| compound | symmetry | case | method | remark | result |
|---|---|---|---|---|---|
| dihafnium nitride | Pnnm | - | optPBE-vdW | - | volume 15.5 Å³/atom |
| WVN | P3m1 | - | SOGGA | - | volume 11.2 Å³/atom |
| NiTaSi | F-43m | - | HISS | - | elastic constant C44 96.08 GPa; Poisson's ratio (Hill average) 0.317; longitudinal speed of sound in a polycrystal 5.773 km/s; transverse speed of sound in a polycrystal 2.992 km/s; elastic Debye temperature 407.6 K |
| ordered In<sub>0.25</sub>Ga<sub>0.25</sub>Al<sub>0.5</sub>N | I-42m | +2.4% biaxial strain parallel to (001) | DFT-r2SCAN | - | lowest optical phonon at the zone centre (negative if imaginary) 177.8 cm⁻¹ |
| Co2HfSi2 | I4/mmm | +1.2% shear strain between [100] and [001] | HISS | - | theoretical band gap 0.00 eV |
| HfTe | I4<sub>1</sub>md | - | DFT-PBEsol | - | volume 22.7 Å³/atom |
| NbAsP | P4/nmm | on the lattice of HfAsP | HSE03 | - | density of states within about 0.2 eV of the Fermi level 0.360 states/eV per atom |
| carbon subsulfide | Cmce | under 0.5 GPa | optPBE-vdW | - | lowest optical phonon at the zone centre (negative if imaginary) 26.97 cm⁻¹ |
| ZnPb<sub>3</sub>STe<sub>2</sub>Se | Pm | -2.4% [001] uniaxial strain | DFT-r2SCAN | - | energy relative to the unstrained cell 1.553 meV/atom; uniaxial stress, positive in tension -0.662 GPa |
| beryllium selenide | P4<sub>2</sub>/mnm | uniaxially strained by +2% along [001], zero transverse strain | GFN1-xTB (tight binding) | - | energy relative to the unstrained cell 4.079 meV/atom; uniaxial stress, positive in tension 3.570 GPa |
| La<sub>4</sub>MgCa<sub>5</sub> | P2/m | - | DFT-r2SCAN | - | energy of formation 0.03 eV/atom |
| Hf6Ga2C | P4/mmm | - | HSE12s | - | volume 18.9 Å³/atom |
| TiZrGe | P-62m | - | r2SCAN+rVV10 | doubtful: it includes the strain energy of another functional's geometry | energy of formation -0.86 eV/atom |
| Cu<sub>4</sub>Si | I-42m | - | DFT (LDA) | - | volume 12.6 Å³/atom |
| ordered HgS<sub>0.25</sub>Se<sub>0.5</sub>Te<sub>0.25</sub> | C2/m | - | DFT-PBEsol | - | energy of formation -0.09 eV/atom |
| Al<sub>3</sub>P<sub>2</sub>As | Imm2 | -1.6% biaxial strain parallel to (001) | DFT-r2SCAN | - | volume 20.9 Å³/atom |